Computed values

formula & space group & case & theory & remark & result \\
\hline
Al$_{4}$Mg$_{8}$Ca & C2/m & - & MS-B86bl & - & D(E) averaged from about 0.4 eV below to about 0.4 eV above E$_{F}$ 0.385 states/eV per atom \\
Ni$_{7}$Co$_{3}$ & C2/m & - & HSE06 & doubtful: the run may have ended in a false, metastable or unconverged electronic or spin state & D(E) averaged from about 0.4 eV below to about 0.4 eV above E$_{F}$ 0.303 states/eV per atom; spin polarization near E$_{F}$ -32.78 %; largest local magnetic moment (spin contribution) 2.119 μB \\
NbHf$_{4}$TiC$_{6}$ & P3m1 & C$_\text{i}^{0}$, 48-atom cell & TASK & - & D(E) averaged from about 0.4 eV below to about 0.4 eV above E$_{F}$ 0.179 states/eV per atom \\
InLa$_{4}$Cl$_{5}$ & P$\bar{1}$ & - & HSE06 & - & D(E) averaged from about 0.4 eV below to about 0.4 eV above E$_{F}$ 0.358 states/eV per atom \\
Ga$_{3}$AuPd$_{4}$Sr$_{2}$ & P$\bar{4}$m2 & Au$_\text{i}^{0}$, 30-atom cell & PBEsol & doubtful: a label or description may not fit the structure that was computed & D(E) averaged from about 0.4 eV below to about 0.4 eV above E$_{F}$ 0.439 states/eV per atom \\
Ga$_{4}$Zn$_{3}$NiSr$_{2}$ & C222 & Pb$_\text{Ga}$ (site 1 of 3), 1 in 12 & r²SCAN+SOC & - & D(E) averaged from about 0.4 eV below to about 0.4 eV above E$_{F}$ 0.447 states/eV per atom \\
VW$_{3}$S$_{6}$Se$_{2}$ & Imm2 & S$_\text{Se}^{0}$, 24-atom cell & HSE06+D3(BJ) & doubtful: the cells may be in different spin or electronic states, so their differences needn't come from the stated change & D(E) averaged from about 0.4 eV below to about 0.4 eV above E$_{F}$ 0.186 states/eV per atom \\
FeZrBa$_{2}$O$_{6}$ & I4/mmm & Vac$_\text{O}^{0}$, 30-atom cell & r2SCAN & - & D(E) averaged from about 0.4 eV below to about 0.4 eV above E$_{F}$ 0.109 states/eV per atom; spin polarization near E$_{F}$ 98.82 %; cell spin magnetic moment 14 μB; largest local magnetic moment (spin contribution) 3.888 μB \\
Sc5PdNi4 & P4/mmm & neutral Ni vacancy (site 1 of 2), 40-atom cell & PBEsol & - & D(E) averaged from about 0.4 eV below to about 0.4 eV above E$_{F}$ 0.705 states/eV per atom \\
Ag$_{2}$CaGe$_{2}$ & I4/mmm & Vac$_\text{Ag}^{0}$, 25-atom cell & r2SCAN & - & D(E) averaged from about 0.4 eV below to about 0.4 eV above E$_{F}$ 0.348 states/eV per atom \\
Ni$_{3}$Cu$_{3}$Sc$_{5}$Mg & Imm2 & - & HSE06 & - & D(E) averaged from about 0.4 eV below to about 0.4 eV above E$_{F}$ 0.513 states/eV per atom; formation energy referenced to the Immm phases of MgSc$_{5}$Cu$_{6}$ and MgSc$_{5}$Ni$_{6}$ 3.712 meV/atom \\
Cu$_{3}$Pt$_{3}$Ti$_{2}$ & R32 & - & PBEsol & - & D(E) averaged from about 0.4 eV below to about 0.4 eV above E$_{F}$ 0.402 states/eV per atom \\
Au$_{15}$Pt & P$\bar{6}$m2 & Vac$_\text{Au}^{0}$ (site 3 of 5), 32-atom cell & HSE06 & - & D(E) averaged from about 0.4 eV below to about 0.4 eV above E$_{F}$ 0.271 states/eV per atom \\
NbTiZr$_{2}$N$_{4}$ & P4mm & Vac$_\text{N}^{0}$ (next to 1 Ti and 5 Zr), 32-atom cell & r²SCAN+SOC & - & D(E) averaged from about 0.4 eV below to about 0.4 eV above E$_{F}$ 0.396 states/eV per atom \\
SnCd$_{4}$S$_{4}$Se & R3m & Vac$_\text{Cd}^{0}$ (site 1 of 4), 30-atom cell & r²SCAN+SOC & - & D(E) averaged from about 0.4 eV below to about 0.4 eV above E$_{F}$ 0.148 states/eV per atom \\
CuAuO2 & I4122 & Ge substituting for Au, 1 in 8 & r2SCAN & - & D(E) averaged from about 0.4 eV below to about 0.4 eV above E$_{F}$ 0.447 states/eV per atom \\
WVS3Se & P3m1 & neutral V vacancy (next to 3 S and 3 Se), 36-atom cell & HSE06+D3(BJ) & doubtful: the cells may differ in a second way, such as a distortion that only some of them made, so their differences needn't come from the stated change & D(E) averaged from about 0.4 eV below to about 0.4 eV above E$_{F}$ 0.137 states/eV per atom; spin polarization near E$_{F}$ 36.37 %; cell spin magnetic moment 3.923 μB \\
RhV$_{3}$Ta$_{2}$ & P6$_{3}$/mmc & Ti$_\text{Ta}$, 1 in 12 & HISS & - & D(E) averaged from about 0.4 eV below to about 0.4 eV above E$_{F}$ 0.600 states/eV per atom \\
SnSi7C2Ge6 & Imm2 & - & N12 & - & D(E) averaged from about 0.4 eV below to about 0.4 eV above E$_{F}$ 0.185 states/eV per atom \\
AlFeSi & I4mm & Vac$_\text{Si}^{0}$, 27-atom cell & PBEsol & - & D(E) averaged from about 0.4 eV below to about 0.4 eV above E$_{F}$ 0.289 states/eV per atom; spin polarization near E$_{F}$ 49.08 %; cell spin magnetic moment 5 μB; largest local magnetic moment (spin contribution) 0.767 μB \\
Sn$_{8}$Cu$_{7}$Au & P2/m & Bi$_\text{Sn}$ (site 3 of 3), 1 in 16 & r²SCAN+D3(BJ)+SOC & - & D(E) averaged from about 0.4 eV below to about 0.4 eV above E$_{F}$ 0.325 states/eV per atom \\
Ti5CrN6 & C2/m & - & r2SCAN & not the ground state & D(E) averaged from about 0.4 eV below to about 0.4 eV above E$_{F}$ 0.391 states/eV per atom; spin polarization near E$_{F}$ 1.80 %; largest local magnetic moment (spin contribution) 2.460 μB \\
PbZn$_{3}$S$_{4}$ & Pm$\bar{3}$m & - & HSE06 & - & D(E) averaged from about 0.4 eV below to about 0.4 eV above E$_{F}$ 0.118 states/eV per atom \\
Ni$_{7}$Ge & P$\bar{6}$m2 & Co$_\text{Ni}$ (site 1 of 3), 4.76% Co & PBEsol & - & D(E) averaged from about 0.4 eV below to about 0.4 eV above E$_{F}$ 1.322 states/eV per atom; spin polarization near E$_{F}$ -40.33 %; cell spin magnetic moment 8.844 μB; largest local magnetic moment (spin contribution) 1.826 μB \\
YLa$_{2}$MgO & P4/mmm & Y$_\text{La}^{0}$, 30-atom cell & vdW-DF-cx & - & D(E) averaged from about 0.4 eV below to about 0.4 eV above E$_{F}$ 0.865 states/eV per atom \\
rhodium triphosphide & Im$\bar{3}$ & Ru$_\text{Rh}$, 1 in 8 & r2SCAN & - & D(E) averaged from about 0.4 eV below to about 0.4 eV above E$_{F}$ 0.114 states/eV per atom \\
dolerophanite (Cu$_{2}$SO$_{5}$) & - & P$_\text{O}$ (site 3 of 4), 1 in 20 & PBEsol & doubtful: the moment doesn't fit the electron count, so bands are partly filled on this k-mesh & D(E) averaged from about 0.4 eV below to about 0.4 eV above E$_{F}$ 0.283 states/eV per atom; spin polarization near E$_{F}$ -10.39 %; cell spin magnetic moment 4.788 μB; largest local magnetic moment (spin contribution) 0.626 μB \\
Hf3TaRu4 & P4/mmm & neutral Ta vacancy, 32-atom cell & HSE06 & - & D(E) averaged from about 0.4 eV below to about 0.4 eV above E$_{F}$ 0.135 states/eV per atom \\
PdAl4Si & I41/amd & - & LDA & - & D(E) averaged from about 0.4 eV below to about 0.4 eV above E$_{F}$ 0.280 states/eV per atom \\
Ta$_{2}$Zr$_{3}$HfN$_{6}$ & Cm & Zr$_\text{Ta}^{0}$ (site 2 of 2), 36-atom cell & HISS & - & D(E) averaged from about 0.4 eV below to about 0.4 eV above E$_{F}$ 0.254 states/eV per atom \\
La3Rh2Pt7 & C2/m & - & r2SCAN & - & D(E) averaged from about 0.4 eV below to about 0.4 eV above E$_{F}$ 0.696 states/eV per atom \\
U2FeS5 & C2/c & As substituting for S (3-fold site), 1 in 20 & BEEF-vdW & - & D(E) averaged from about 0.4 eV below to about 0.4 eV above E$_{F}$ 1.235 states/eV per atom; spin polarization near E$_{F}$ 75.62 %; cell spin magnetic moment 15.01 μB; largest local magnetic moment (spin contribution) 1.846 μB \\